First-principles data

Calculations on Al on La's site next to a vacancy of O in hexagonal La2O3 [P-3m1] (charge -1, spin 1/2, on the O site with 4 La at a mean 2.39 Å, about Cs symmetry, nucleus: La with 7 O at 2.33 to 2.73 Å, 3.85 Å from the atom with the most spin, mean of 2 alike) with DD-PBE0 on HSE06 geometries (remark: hardly checked against measurements for such a metal; the orbital term is left out, and may be large; the isotropic part lacks core polarization) yield an isotropic ¹³⁹La hyperfine coupling a of 16.1 MHz and an axial ¹³⁹La hyperfine coupling b (A∥ = a + 2b) of -0.37 MHz.